Calculated properties

4H-carborundum (space group P63mc), interstitial Mo atom (Mo_i), 4H polytype, charge +2, spin 1, about Cs symmetry, nucleus: C with 4 Si at 1.86 to 2.07 Å and 1 Mo at 2.13 Å, 2.13 Å from the atom with the most spin by PBEsol on HSE06 geometries (remark: the ground state is unsure) → isotropic ¹³C hyperfine coupling constant 1.28 MHz, ¹³C anisotropic hyperfine parameter b (A∥ = a + 2b) -3.85 MHz, spin density integrated over the atom's Voronoi cell 0.186 electrons
diamond (carbon), defect pair of a B substitutional and an Al substitutional (B_C–Al_C), charge +1, spin 1/2, about Cs symmetry, nucleus: C with 4 C at 1.50 to 1.56 Å, 1.5 Å from the atom with the most spin, mean of 2 alike by HSE06 (remark: probably depends on the cell's size) → isotropic ¹³C hyperfine coupling constant -7.22 MHz, ¹³C anisotropic hyperfine parameter b (A∥ = a + 2b) 3.56 MHz, spin density integrated over the atom's Voronoi cell 0.018 electrons, l = 0 projected spin population in the atom's PAW sphere -0.001 electrons, integrated p spin density inside the atomic PAW sphere 0.011 electrons